a mean-field microkinetic model on rev-vdW-DF2 (worse than guessing on published processes) gives thermal AB-cycle ALD of NiSi (A = NiCl2, B = Si2H6) on Ni/Si-terminated NiSi(111) (doses: 10 Pa for 2 s then 100 Pa for 10 s, with 5 s purges) (remark: this model missed its lab check; growth from the precursor alone may be false; some by-products' volatility is assumed; whether it grows is reversed if a metal atom can join or leave the film with one halogen; self-limited growth, off the film's composition; the amount may depend on the film's assumed reach; growth may be false, as a reactant would probably just condense) a net Ni growth per cycle (200 °C) of 22 atoms/nm² and a net Si growth per cycle (200 °C) of 44 atoms/nm².
a mean-field microkinetic model on optB88-vdW//rev-vdW-DF2 (worse than guessing on published processes) predicts that thermal ALD of Ni2Si on Ni-terminated δ-Ni2Si(100) (axes b < a < c) from Ni(PF3)4, then SiH3Cl (doses: 10 Pa for 2 s then 100 Pa for 10 s, with 5 s purges) (remark: this model missed its lab check; growth from the precursor alone may be false; saturation is unsure, as dense layers rebuild the surface; unlimited, CVD-like growth from an endless supply of gas, off the film's composition) has a net Ni growth per cycle (300 °C) of 0.57 atoms/nm² and a net Si growth per cycle (300 °C) of 1.1 atoms/nm².
a mean-field microkinetic model on RPBE//rev-vdW-DF2 (worse than guessing on published processes) predicts that thermal ALD of NiSi2 on a silicon-terminated NiSi2(111) substrate with bis(cyclopentadienyl)nickel as the precursor followed by SiH3N(CH3)2 as the co-reactant (doses: 10 Pa for 2 s then 100 Pa for 10 s, with 5 s purges) (remark: this model missed its lab check; growth from the precursor alone may be false; the model has no sink for the precursor's carbon, so any that stays limits growth; no growth of NiSi2; that may be false, as this functional puts deposition too far uphill) has a net Ni growth per cycle (100 °C) of 0.00 atoms/nm², a net Si growth per cycle (100 °C) of 0.00 atoms/nm², a net Ni growth per cycle (200 °C) of 0.00 atoms/nm², a net Si growth per cycle (200 °C) of 0.00 atoms/nm², a net Ni growth per cycle (300 °C) of 0.00 atoms/nm² and a net Si growth per cycle (300 °C) of 0.00 atoms/nm².